Simulation summary

Crystal & Space group & Case & Functional & Remark & Result \\
\hline
m-HfO$_{2}$ & - & point defect Ti$_{Hf}$, charge 0, atom: O with 1 Ti at 1.89 Å and 2 Hf at 2.11 to 2.18 Å, 1.9 Å from the defect & r²SCAN & - & ground-state q$_{Bader}$(O) -1.22 e; O Bader charge variation ΔQ with respect to the perfect lattice 0.07 e \\
pristine RuAl(110) & - & O atom (in C2H5O; bonded to C, and to Al and Ru of the surface) of reacted Si(OEt)4 (split into C6H15O3Si (on Al and Ru) and C2H5O (on Al and Ru)), adsorbate coverage of 1.00 per nm² & r2SCAN on r2SCAN+rVV10 geometries & other products may be lower & ground-state partial charge on O from Bader analysis -1.30 e; Q$_{Bader}$ of O (final state, incl. core-hole charge) -0.81 e; core-hole-induced increase in the adsorbate's Bader electron count (overestimates CT) 0.50 \\
beta-Ga$_{2}$O$_{3}$ & - & C$_{O}$–H$_{i}$ complex, charge state +3, at the O site coordinated by 3 Ga at 1.84–1.94 Å & r²SCAN & - & mean Bader charge per atom for 2 O atoms lying 1.9 Å from the defect center -1.19 e; Bader charge of one Ga atom 2.1 Å from the defect center 1.72 e; mean Bader charge per atom for 2 Ga atoms lying 2.6 Å from the defect center 1.95 e; mean Bader charge per atom for 2 O atoms lying 2.6 Å from the defect center -1.30 e; mean Bader charge per atom for 2 Ga atoms lying 2.8 Å from the defect center 1.91 e; Bader charge of one O atom 2.9 Å from the defect center -1.29 e \\
amorphous InGaZnO4 with 6.9 OH per nm² & - & surface O atom (bonded to H, and to Zr of the adsorbate; accepting an H bond from O, donating an H bond to O; 1.5 Å below the adsorbate-free surface's top heavy atom) beside the adsorbed product of the step O-Zr(NEtMe)3* + H2O → O-Zr(NEtMe)2(OH)* + HNEtMe (earlier: Zr(NEtMe)4 binds at O-H and loses NEtMe as HNEtMe), coverage 0.86 per nm² & r2SCAN on r2SCAN+rVV10 geometries & one small patch, and a learned potential made the glass; the surface is metastable, as it has a lower form; the product may have lower forms & ground-state partial charge on O from Bader analysis -1.34 e; Q$_{Bader}$ of O (final state, incl. core-hole charge) -1.03 e \\
wurtzite ZnO & - & S$_{O}$–S$_{O}$ complex, charge +2, atom: O with 4 Zn at 1.86 to 2.03 Å, 3.3 Å from the defect & r²SCAN & - & ground-state q$_{Bader}$(O) -1.25 e; O Bader charge variation ΔQ with respect to the perfect lattice 0.02 e \\
a-Si$_{3}$N$_{4}$ with 4.3 NH$_{2}$/nm² and 4.3 NH/nm² & - & O atom (in CO2; bonded to C, and to Si of the surface) of reacted CO2 (turned into CH2NO2 (with NH2 from the slab, on Si)), adsorbate coverage of 0.86 per nm² & r2SCAN on r2SCAN+rVV10 geometries & one small patch, and a learned potential made the glass; the surface is metastable, as it has a lower form; other products may be lower & ground-state partial charge on O from Bader analysis -1.41 e; Q$_{Bader}$ of O (final state, incl. core-hole charge) -0.81 e; core-hole-induced increase in the adsorbate's Bader electron count (overestimates CT) 0.35 \\
m-ZrO$_{2}$ & - & point defect Zn$_{Zr}$, charge -2, atom: O with 2 Zr at 1.99 to 2.01 Å and 1 Zn at 2.20 Å, 2.2 Å from the defect & r²SCAN & - & ground-state q$_{Bader}$(O) -1.28 e; O Bader charge variation ΔQ with respect to the perfect lattice 0.02 e \\
quartz (SiO$_{2}$) & P3$_{2}$21 & point defect B$_{i}$, charge -1, atom: O with 1 B at 1.31 Å and 1 Si at 1.78 Å, part of the defect & r²SCAN & - & ground-state q$_{Bader}$(O) -1.54 e; O Bader charge variation ΔQ with respect to the perfect lattice 0.08 e \\
sapphire (Al$_{2}$O$_{3}$) & - & point defect Rh$_{i}$, charge -1, atom: O with 4 Al at 1.85 to 2.33 Å, 1 Rh at 2.00 Å and 2 O at 2.17 to 2.34 Å, part of the defect & r²SCAN & - & ground-state q$_{Bader}$(O) -1.50 e; O Bader charge variation ΔQ with respect to the perfect lattice 0.17 e \\
anatase TiO$_{2}$ & I4$_{1}$/amd & Mg$_{Ti}$–H$_{i}$ complex, charge state -1 & r²SCAN & - & Bader charge of one O atom 1.1 Å from the defect center -1.34 e; Bader charge of one O atom 2.0 Å from the defect center -1.18 e; mean Bader charge per atom for 2 O atoms lying 2.2 Å from the defect center -1.17 e; mean Bader charge per atom for 2 Ti atoms lying 2.5 Å from the defect center 2.31 e; mean Bader charge per atom for 2 O atoms lying 2.9 Å from the defect center -1.19 e; Bader charge of one O atom 3.0 Å from the defect center -1.18 e \\
ZrHfO$_{4}$ & Pc & F$_{O}$–H$_{i}$ complex, polar o-phase, (001) planes stacked Hf/Zr/Hf/Zr, q = 0, O site with 2 × d(Zr–O) of 2.04–2.16 Å and 1 × d(Hf–O) of 2.13 Å & r²SCAN & - & Bader charge of one O atom 4.2 Å from the defect center -1.34 e; Bader charge of one O atom 4.4 Å from the defect center -1.34 e; Bader charge of one Hf atom 4.8 Å from the defect center 2.65 e \\
bare Ru(0001) & - & O atom (bonded to H and C, and to Ru of the surface; donating an H bond to O) of intact adsorbed acetylacetone (enol), coverage 0.99 per nm² & r2SCAN on r2SCAN+rVV10 geometries & - & ground-state partial charge on O from Bader analysis -1.18 e; Q$_{Bader}$ of O (final state, incl. core-hole charge) -0.78 e; core-hole-induced increase in the adsorbate's Bader electron count (overestimates CT) 0.67 \\
2H-WSe$_{2}$ & - & O$_{Se}$–H$_{i}$ complex, 2H polytype, at the measured lattice, charge -1, atom: O with 1 H at 1.00 Å and 3 W at 2.21 Å, part of the defect & r²SCAN & - & ground-state q$_{Bader}$(O) -1.26 e \\
Ir(111) surface with a 1/4 ML (2×2) oxygen overlayer in fcc hollow sites & - & O atom (in C2F3O2; bonded to C, and to Ir of the surface; one of 2 alike) of reacted CF3COOH (split into C2F3O2 (on Ir) and H (on O)), adsorbate coverage of 0.98 per nm² & r2SCAN on r2SCAN+rVV10 geometries & other products may be lower & ground-state partial charge on O from Bader analysis -1.11 e; Q$_{Bader}$ of O (final state, incl. core-hole charge) -0.70 e; core-hole-induced increase in the adsorbate's Bader electron count (overestimates CT) 0.56; range of initial-state O 1s core-level shifts among like atoms (max − min) 0.09 eV \\
clean NiSi(010) slab (Miller indices referred to the Pnma cell with b shortest) & - & O atom (in Cl3MoO; bonded to Mo, and to Si of the surface) of reacted MoOCl4 (split into Cl3MoO (on Ni and Si) and Cl (on Si)), adsorbate coverage of 0.89 per nm² & r2SCAN on r2SCAN+rVV10 geometries & the thin slab distorts; the surface is metastable, as it has a lower form; other products may be lower & ground-state partial charge on O from Bader analysis -1.29 e; Q$_{Bader}$ of O (final state, incl. core-hole charge) -0.85 e; core-hole-induced increase in the adsorbate's Bader electron count (overestimates CT) 0.75 \\
hydroxylated tetragonal SrTiO3(001), SrO-ended, with 3.3 OH that bridge two Sr and 3.3 lattice OH per nm² & - & surface O atom (bonded to H and 2 Sr; accepting an H bond from O; level with the surface's top heavy atom; one of 4 alike) & r2SCAN on r2SCAN+rVV10 geometries & the real surface's full reconstruction is left out; the surface is metastable, as it has a lower form & ground-state partial charge on O from Bader analysis -1.40 e; Q$_{Bader}$ of O (final state, incl. core-hole charge) -0.98 e \\
pristine NiAl(110) & - & O atom (bonded to C and Ti, and to Al of the surface; one of 3 alike) of intact adsorbed Ti(OMe)4, adsorbate coverage of 1.08 per nm² & r2SCAN on r2SCAN+rVV10 geometries & - & ground-state partial charge on O from Bader analysis -1.35 e; Q$_{Bader}$ of O (final state, incl. core-hole charge) -0.82 e; core-hole-induced increase in the adsorbate's Bader electron count (overestimates CT) 0.51; range of initial-state O 1s core-level shifts among like atoms (max − min) 0.47 eV \\
zircon (ZrSiO$_{4}$) & - & V$_{O}$–V$_{O}$ complex, charge state 0 & r²SCAN & the vacancy's electrons may be shared out unevenly & mean Bader charge per atom for 4 O atoms lying 3.8 Å from the defect center -1.49 e; mean Bader charge per atom for 2 O atoms lying 4.0 Å from the defect center -1.49 e; mean Bader charge per atom for 2 Si atoms lying 4.7 Å from the defect center 3.18 e \\
amorphous SiO$_{2}$ layer between (001)-oriented TiN electrodes with an additional 1.7 oxygen atoms per square nanometre & - & O atom (bonded to 2 Si at 1.62 to 1.64 Å with an angle of 142°; 3.5 Å into the amorphous SiO2 from the electrode's outer plane) in a stack & r²SCAN & one small model of the interface & Bader partial charge q of oxygen (ground state) -1.68 e; number of electrons gained by the core-ionized atom in bands within ~1 eV of E$_{F}$ 0.00 \\
rutile SnO$_{2}$ & P4$_{2}$/mnm & point defect Cd$_{Sn}$, charge state -2 & r²SCAN & - & mean Bader charge per atom for 6 O atoms lying 2.2 Å from the defect center -1.27 e; mean Bader charge per atom for 2 Sn atoms lying 3.2 Å from the defect center 2.58 e; mean Bader charge per atom for 4 O atoms lying 3.6 Å from the defect center -1.29 e; mean Bader charge per atom for 3 Sn atoms lying 3.7 Å from the defect center 2.57 e \\
clean Cu(111) & - & O atom (bonded to C, and to Cu of the surface) of intact adsorbed EtCOOH, adsorbate coverage of 1.14 per nm² & r2SCAN on r2SCAN+rVV10 geometries & - & ground-state partial charge on O from Bader analysis -1.22 e; Q$_{Bader}$ of O (final state, incl. core-hole charge) -0.75 e; core-hole-induced increase in the adsorbate's Bader electron count (overestimates CT) 0.58 \\
TiN(001)/a-HfO$_{2}$/a-SiO$_{2}$/TiN(001) with 1.7 nm⁻² of excess O & - & O atom (bonded to 1 Si at 1.59 Å and 1 Ti at 1.85 Å with an angle of 157°; 2.0 Å into the amorphous SiO2 from the electrode's outer plane) in a stack & r²SCAN & one small model of the interface & Bader partial charge q of oxygen (ground state) -1.46 e; number of electrons gained by the core-ionized atom in bands within ~1 eV of E$_{F}$ -0.01 \\